{"formula": "SnGe", "sg": "F-43m", "xc": "GGA-PBEsol", "N(E) within ~0.4 eV of EF [states/eV per atom]": 0.068, "alloy formation energy referenced to the Fd-3m phases of germanium and tin [meV atom⁻¹]": 25.43}
{"formula": "PtNiCuAl3", "sg": "R3m", "case": "Au substituting for Ni, 1 in 4", "xc": "r²SCAN+rVV10", "N(E) within ~0.4 eV of EF [states/eV per atom]": 0.436}
{"formula": "monoclinic Ti3IrSi4", "sg": "Pm, monoclinic", "case": "Ge_Si (site 2 of 4), doped with 12.5% germanium", "xc": "vdW-DF", "remark": "doubtful: the average over energy may be far from the value at the Fermi level itself, and can even change the other way", "N(E) within ~0.4 eV of EF [states/eV per atom]": 0.555}
{"formula": "AuCu3-type ScIn3", "xc": "AM05", "N(E) within ~0.4 eV of EF [states/eV per atom]": 0.406}
{"formula": "trigonal TiSnS2Te2", "sg": "P3m1, trigonal", "case": "As_S (next to 3 Sn), 1/8 substitution", "xc": "r²SCAN+D3(BJ)", "remark": "doubtful", "N(E) within ~0.4 eV of EF [states/eV per atom]": 0.340}
{"formula": "orthorhombic nickel trialuminide", "sg": "Cmmm, orthorhombic", "case": "Pd_Ni, doped with 12.5% palladium", "xc": "GGA-PBEsol", "N(E) within ~0.4 eV of EF [states/eV per atom]": 0.419}
{"formula": "rhombohedral silver tin diselenide", "sg": "R-3m, rhombohedral", "case": "Ti_Sn, doped with 25% titanium", "xc": "PW91", "N(E) within ~0.4 eV of EF [states/eV per atom]": 0.304}
{"formula": "BeNi", "sg": "P4/mmm", "case": "under -0.8% of biaxial strain in the (001) plane", "xc": "GGA-PBE", "remark": "doubtful", "N(E) within ~0.4 eV of EF [states/eV per atom]": 0.377}
{"formula": "trigonal LiPdGaCl6", "sg": "P-31c, trigonal", "case": "Co_Ga, 1/4 substitution", "xc": "GGA-PBEsol", "N(E) within ~0.4 eV of EF [states/eV per atom]": 0.524}
{"formula": "tetragonal BaIr2P2", "sg": "I4/mmm, tetragonal", "case": "Se_P, 1/10 substitution", "xc": "AM05", "N(E) within ~0.4 eV of EF [states/eV per atom]": 0.412}
{"formula": "rhombohedral ordered Hf0.2Ti0.8N", "sg": "R-3m, rhombohedral", "case": "Zr_Hf, 1/4 substitution", "xc": "GGA-PBE", "N(E) within ~0.4 eV of EF [states/eV per atom]": 0.405}
{"formula": "HfTaS3Se", "sg": "P3m1", "xc": "PBE+D3(BJ)", "N(E) within ~0.4 eV of EF [states/eV per atom]": 0.316}